Calculated properties

transition-state theory on ωB97M-V//r²SCAN+rVV10 predicts that bis(ethylcyclopentadienyl)ruthenium adsorbed on bare noncrystalline Al2O3 (A = 1.11 nm² per cell) (remark: not checked against measurements; includes a rearrangement of the surface; one patch of a glass that a learned potential made) has a Arrhenius activation energy of molecular desorption (250 °C) of 1.63 eV, a log10 of the rate constant of molecular desorption in s⁻¹ (150 °C) of -1.0, a log10 of the rate constant of molecular desorption in s⁻¹ (250 °C) of 2.8, a log10 of the rate constant of molecular desorption in s⁻¹ (350 °C) of 5.3 and a log10 of the rate constant of molecular desorption in s⁻¹ (450 °C) of 7.0.
transition-state theory on ωB97M-V//r²SCAN+rVV10 predicts that MoO2Cl2 adsorbed on a full inhibitor layer of butanethiol (bound by BuSH → C4H9S* + H*; 0.7 per nm²) on dehydrated amorphous SiO2 with 1.4 free OH groups per nm² and strained, exposed Si atoms (A = 1.45 nm² per cell) (remark: not checked against measurements; one patch of a glass that a learned potential made; the slab has a lower form; with estimated vibrations) has a Arrhenius activation energy of molecular desorption (400 °C) of 0.59 eV, a log10 of the rate constant of molecular desorption in s⁻¹ (250 °C) of 10.7, a log10 of the rate constant of molecular desorption in s⁻¹ (400 °C) of 12.0 and a log10 of the rate constant of molecular desorption in s⁻¹ (550 °C) of 12.8.
transition-state theory on rev-vdW-DF2//r²SCAN+rVV10 gives MoO2Cl2 adsorbed on a full inhibitor layer of aniline (bound by aniline → aniline*; 1.8 per nm²), less one molecule per cell, on pristine Pt(111) (A = 1.67 nm² per cell) (remark: not checked against measurements; with estimated vibrations) a Arrhenius activation energy of molecular desorption (400 °C) of 1.56 eV, a log10 of the rate constant of molecular desorption in s⁻¹ (250 °C) of 2.4, a log10 of the rate constant of molecular desorption in s⁻¹ (400 °C) of 5.7 and a log10 of the rate constant of molecular desorption in s⁻¹ (550 °C) of 7.8.
transition-state theory on rev-vdW-DF2//r²SCAN+rVV10 predicts that MoCl5 adsorbed on a full inhibitor layer of 3-hexyne (bound by hexyne + H* → C6H11*; 2.5 per nm²) on amorphous HfO2 with 6.7 OH per nm² (1.19 nm² cell) (remark: not checked against measurements; one patch of a glass that a learned potential made; the adsorbed precursor is ionized, so this holds only at about one per cell; with estimated vibrations) has a Arrhenius activation energy of molecular desorption (400 °C) of 0.55 eV, a log10 of the rate constant of molecular desorption in s⁻¹ (250 °C) of 11.3, a log10 of the rate constant of molecular desorption in s⁻¹ (400 °C) of 12.5 and a log10 of the rate constant of molecular desorption in s⁻¹ (550 °C) of 13.2.